clean (110) surface of tungsten, Hf atom (bonded to 4 N) of intact adsorbed Hf(NMe2)4, adsorbate coverage of 0.88 per nm² | PBEsol ΔSCF on r2SCAN+rVV10 geometries (remark: not checked against measurements; at best metastable, as a reacted form is lower; less sure for a transition metal in a compound) | core-level Hf 4f7/2 binding-energy shift (relative to Hf bonded to 4 N in gaseous Hf(NMe2)4, after adding the adsorbate-free surface's work function) -0.17 eV
AlHCl2 adsorbed on Al/Ni-terminated NiAl(110) | r2SCAN+rVV10//rev-vdW-DF2 (remark: the same calculation in rev-vdW-DF2 missed its lab check on binding energies) | Gibbs adsorption energy within the harmonic approximation at 200 °C and 10 Pa -0.98 eV | Gibbs adsorption energy within the harmonic approximation at 300 °C and 10 Pa -0.72 eV | Gibbs adsorption energy within the harmonic approximation at 400 °C and 10 Pa -0.47 eV
AlAs (aluminium arsenide), H in an interstitial position, charge state +1, free-carrier scattering neglected, defect concentration 1 × 10²⁰ cm⁻³ | PBEsol (partly with r2SCAN force constants) + T-matrix and Boltzmann transport (remark: the same calculation in r2SCAN missed its lab check on dopants that give free carriers; the defect's scattering is probably a little low; rough, as an atom is too loosely held to be harmonic) | lattice thermal conductivity suppression (1 − κL/κL,0) at room temperature 71 % | additional thermal resistivity at room temperature 34 m K/kW
gas-phase reaction Ti(OH)3 → Ti(OH)2 + OH | CCSD(T)//PBE0-D3(BJ) (remark: not checked against measurements) | bond dissociation energy at 298 K (as an enthalpy) 503.2 kJ mol⁻¹
gas-phase dissociative electron attachment e⁻ + TiCpBr → TiBr + Cp⁻ | CCSD(T)//ωB97X-D3(BJ) (remark: not checked against measurements) | Eth (thermochemical, 0 K) 3.10 eV
hydrogen-passivated silicon (110) surface outside the reaction site, reaction SiH2Cl2(g) → SiH2Cl* + Cl* (dissociative adsorption) at two top atoms that surface each other across a trough (bare Si and bare Si), surface supercell of 1.25 nm² | transition-state theory on r2SCAN+rVV10 (remark: this method missed its lab check on barriers; a lower path may exist) | log10 of the surface reaction rate constant in s⁻¹, starting from the adsorbed state, at 800 °C 9.8
adsorbed Al(CH3)Br2 on the Al-terminated γ-TiAl(110) surface | RPBE//rev-vdW-DF2 (remark: the same calculation in rev-vdW-DF2 missed its lab check on binding energies; some starts fell apart, so it may be short-lived) | Gibbs adsorption energy within the harmonic approximation at 200 °C and 10 Pa 0.35 eV | Gibbs adsorption energy within the harmonic approximation at 300 °C and 10 Pa 0.62 eV | Gibbs adsorption energy within the harmonic approximation at 400 °C and 10 Pa 0.89 eV
amorphous SiO2 surface bearing 4.1 OH groups per nm², reaction O-[C3H9Si]* + Si2Cl6 → O-Si(SiCl3)Cl2* + [C3H9Si]Cl at a full inhibitor layer of (dimethylamino)trimethylsilane (bound by SiMe3(NMe2) + H* → SiC3H9* + C2H7N; 2.8 per nm²), less one molecule per cell,, 1.45 nm² supercell, gas pressure 10 Pa | transition-state theory on HSE06-D3(BJ)//r2SCAN+rVV10 (remark: not checked against measurements; a higher saddle may lie on the way; one patch of a glass that a learned potential made; the slab has a lower form; with estimated vibrations) | decadic logarithm of the rate coefficient in s⁻¹ for reaction out of the adsorbed state at 400 °C -7.3
4H-SiC (P63mc), P on Si's site next to interstitial N, 4H polytype, charge 0, Cs symmetry, local vibrational mode: the 2nd highest of 3 | PBEsol at r2SCAN's lattice (remark: may lie within the host's longitudinal optical band) | ω_harm 984 cm^-1
gaseous isopropoxodimethylaluminium (AlMe2(OiPr)), C atom (bonded to H, O and 2 C), isolated gas-phase molecule | PBEsol ΔSCF on r2SCAN+rVV10 geometries (remark: its lab check passed, but lacked some of these elements) | C 1s ionization potential (IP, relative to vacuum, aligned to one experimental line) 291.94 eV | EB(C 1s) − EB(C 1s of C bonded to 4 H in gas-phase CH4) 1.10 eV
hydroxylated wurtzite ZnO(0001), with 5.6 bridging OH per nm², C atom (in C2F3O2; bonded to 3 F and C) of the adsorbed product of the step OH* + CF3COOH → O2CCF3* + H2O, coverage 0.92 per nm² | HSE06 ΔSCF on r2SCAN+rVV10 geometries (remark: not checked against measurements; the slab has an unscreened polarization field; the product may have lower forms; less sure, as electrons probably drifted into a level that the hole pulls down) | C 1s core-level shift with respect to C bound to 3 F and another C in gaseous CF3COOH -2.97 eV
low-density a-InGaZnO4 model with ρ = 4.75 g·cm⁻³, O atom (bonded to 3 In; 3.58 Å from the defect) at interstitial H (charge -1; as H on metal; nearest metals Zn at 1.7 Å, In at 2.1 Å, Zn at 2.9 Å, In at 2.9 Å and Ga at 3.3 Å) | DFT-r2SCAN (remark: such values missed their lab check; a learned potential made the glass; usually not the lowest form at this charge) | ¹⁷O quadrupolar coupling constant C_Q 4.54 MHz | electric-field-gradient (EFG) asymmetry η 0.62